Computed values

OsAsTe (P21/c) by r²SCAN -> formation enthalpy -0.27 eV/atom
InCu5Pt6 (P2/m) by r²SCAN -> formation enthalpy -0.25 eV/atom
SnTiZrO6 (P42nm) by r²SCAN -> 5p-projected electron count per Sn site in the occupied bands 0.8, tin 5p band centre (filled states only, valence band top at zero) -4.28 eV, 2p-projected electron count per O site in the occupied bands 5.0, oxygen 2p band centre (filled states only, valence band top at zero) -2.50 eV
thallium bismuth diselenide (R-3m) by r2SCAN+rVV10 -> 4p-projected electron count per Se site in the occupied bands 4.5, selenium 4p band centre (filled states only, valence band top at zero) -2.60 eV
Zn2Eu2As3 (C2/m) by r²SCAN -> K0 59 GPa
Au2Cu4Ni (I4/mmm) by r²SCAN -> bare conduction-electron plasma energy Ep 5.81 eV, smallest principal Drude plasma energy ħω_p 5.69 eV, quasi-static Q_LSPR (−ε1/ε2) at 633 nm 0.41, solar absorptance of an opaque sample 32 %, visible transmittance T_vis at a film thickness of 10 nm 24 %, energy width ΔE of the hyperbolic window 0.00 eV
Al2HfSc9 (P4/mmm) by r²SCAN -> Hf spin moment magnitude (with SOC) 0.20 μ_B
Cu3Ca2As4 (Ibam) by r²SCAN -> bare conduction-electron plasma energy Ep 3.02 eV, smallest principal Drude plasma energy ħω_p 2.94 eV, lowest bulk plasmon energy 15.60 eV, solar absorptance of an opaque sample 57 %, visible transmittance T_vis at a film thickness of 10 nm 33 %, energy width ΔE of the hyperbolic window 0.00 eV
Ni4Y2As3P (P-4m2) by r²SCAN -> formation enthalpy -0.89 eV/atom
InPbF4 (P-1) by r2SCAN shifted to the HSE06 gap -> real part of the refractive index at 589 nm with the electric field 40° off the b axis 1.83, real part of the refractive index at 589 nm with the electric field 55° off the b axis 1.84, index of refraction at 29° to the a-axis for a wavelength of 589 nm 1.86
Nd4Ge3S12 (R3c) by HSE (remark: 4f levels left out) -> theoretical energy band gap 2.95 eV; vs measured: band gap = 2.62 eV (trigonal)
Na2Cu7O14Se4Cl4 (P-1) by r²SCAN -> magnetic moment per atom 0.10 μ_B/atom
Pd6RhMn (C2/m) by r²SCAN (remark: metallic, and in good metals electrons carry most of the heat) -> ratio of bulk modulus to shear modulus 2.71, P-wave velocity VP 4.87 km s⁻¹, shear sound velocity 2.42 km s⁻¹, mean sound speed 2.72 km s⁻¹, T_Debye 330 K, minimum lattice thermal conductivity 0.90 W/m·K
NiRhTaO6 (P42nm) by r2SCAN+U -> electron DOS effective mass 12 m_0, electron effective density of states (Nc) at room temperature 1e+21 cm^-3, CB1–CB2 separation within the CBM spin channel 0.00 eV, hole effective mass mp* 3.9 m_0, m*_DOS,h 9.1 m_0, effective density of states for holes at room temperature 6.9e+20 cm^-3
InAu6Cu (P4/mmm) by r²SCAN -> 5p-projected electron count per In site in the occupied bands 2.4, centre of gravity of the occupied In 5p states with respect to the Fermi energy -4.42 eV
Zn3CuNi5 (P-62m) by r²SCAN -> bare conduction-electron plasma energy Ep 5.24 eV, smallest principal Drude plasma energy ħω_p 4.92 eV, lowest bulk plasmon energy 13.38 eV, quasi-static Q_LSPR (−ε1/ε2) at 633 nm 0.59, solar absorptance of an opaque sample 36 %, visible transmittance T_vis at a film thickness of 10 nm 31 %